Calculated properties

Crystal; Symmetry; Method; Calculated density [g/cm³]
Sn4AsSe7; Cm; r²SCAN+rVV10; 5.84